DFT results

- Hf3ZrS5Te3 (space group P3m1), +2.4% biaxial strain in the (0001) plane: rev-vdW-DF2 volume 25.8 Å³/atom
- Cu2ZnGeSTe3 (space group Aem2, No. 39): optPBE-vdW (remark: doubtful: it includes the strain energy of another functional's geometry) energy of formation -0.22 eV/atom
- HfNbMoS6 (space group R3, No. 146): HSE06 hybrid DFT (remark: not the ground state; doubtful) calculated band gap 0.32 eV
- SmAsSe (space group P4/nmm, No. 129), -1.2% biaxial strain in the (001) plane: DFT (PBEsol) lattice constant a 3.913 Å, lattice constant c 8.673 Å, density 7.610 g/cm³, mean distance to the nearest neighbour 2.828 Å, shortest distance from Sm to its first shell of neighbours 2.859 Å, longest distance from Sm to its first shell of neighbours 3.138 Å
- In6PBi2Sb3 (space group Cm, No. 8): DFT (PBEsol) density of states within about 0.4 eV of the Fermi level 0.102 states/eV per atom
- Pt2Cu7 (space group Immm): MACE-MPA-0 (machine-learned potential) shear modulus (Hill average) 52.78 GPa, Young's modulus (Hill average) 142.1 GPa, Poisson's ratio (Hill average) 0.346, longitudinal speed of sound in a polycrystal 4.342 km/s, transverse speed of sound in a polycrystal 2.105 km/s, elastic Debye temperature 300.0 K
- MnIrP (space group P-62m, No. 189): DFT (PBEsol) transverse speed of sound in a polycrystal 2.567 km/s, elastic Debye temperature 365.1 K
- La4PTe2Se (space group P2/m, No. 10): BEEF-vdW (remark: doubtful: it includes the strain energy of another functional's geometry) energy of formation -1.73 eV/atom